Calculated properties

[DFT-r2SCAN] rhombohedral MgCd5Se6 (#146): lowest optical phonon frequency at Γ (imaginary shown as negative) = 35.91 cm-1, ε_∞ (isotropic average) = 5.897, long-wavelength refractive index n_∞ averaged over polarisation directions = 2.428
[PET-OMat-S (machine-learned potential)] ScCo4Zn (F-43m), +4.5% uniaxial strain along [111], other dimensions held: strain energy per atom = 15.47 meV/atom, uniaxial stress (+ tensile, − compressive) = 8.136 GPa
[TM] Hf4Al3 (P6/mmm): enthalpy of formation = -0.41 eV atom⁻¹
[MACE-MPA-0 (machine-learned potential)] tetragonal LiAuMoSe4 (#82) (remark: without LO-TO splitting): highest phonon wavenumber at q = 0 (without LO–TO splitting) = 307 cm-1
[DFT-r2SCAN] Gd2B (R-3m): computed band gap = 0.00 eV
[DFT-r2SCAN] Ge4Si (R3m) (remark: without LO-TO splitting): highest phonon wavenumber at q = 0 (without LO–TO splitting) = 399 cm-1
[DFT-PBEsol] MoAs2 (C2/m) (remark: without LO-TO splitting): highest phonon wavenumber at q = 0 (without LO–TO splitting) = 307 cm-1
[rev-vdW-DF2] monoclinic MnV2S6 (#12): magnetic moment = 0.10 μB per atom
[GW (G₀W₀@PBE)] rocksalt hafnium(IV) carbide (#225), +1% (111) biaxial strain: computed band gap = 0.00 eV
[MACE-MPA-0 (machine-learned potential)] rhombohedral IrB4 (#166) (remark: doubtful: it relaxed to a cell whose proportions differ from the given one's by over 8%): VRH shear modulus G = 135.0 GPa, Young's modulus (Voigt–Reuss–Hill average) = 353.0 GPa, stiffness matrix element C11 = 411.0 GPa, stiffness matrix element C12 = 159.2 GPa, stiffness matrix element C13 = 252.4 GPa, stiffness matrix element C33 = 785.2 GPa
[DFT-r2SCAN] tetragonal VSb2 (vanadium diantimonide) (#140), constrained to the FeSb2 lattice: lowest optical phonon frequency at Γ (imaginary shown as negative) = 102.8 cm-1
[DFT-PBEsol] trigonal KInW2O8 (potassium indium double tungstate) (#164), constrained to the RbInW2O8 lattice (remark: without LO-TO splitting): highest phonon wavenumber at q = 0 (without LO–TO splitting) = 992 cm-1